compound  symmetry  system  functional  remark  result
wurtzite AlN  P63mc  Ru on Al's site, net spin 2 μB at charge -1 and 3 μB at charge -2  r2SCAN meta-GGA  the spin is unsure; a lower electronic state was found; the carrier changes its orbital on the way; such barriers missed their lab check, and real ones can be far lower  classical capture barrier from the configuration-coordinate curves (electron capture at charge -1) 0.01 eV; Marcus capture barrier (electron capture at charge -1) 0.01 eV; Marcus capture barrier (hole capture at charge -2) 1.84 eV
B-doped wurtzite AlN with B on 16.7% of cation sites  -  (0001) film, εxx = εyy = -1%, single SQS cell (Al40B8N48), single ferroelectric domain  r2SCAN meta-GGA  the same calculation in r2SCAN+rVV10 missed its lab check; functionals disagree widely  piezoelectric constant d33,f of a clamped film (along its normal) 1.45 pm/V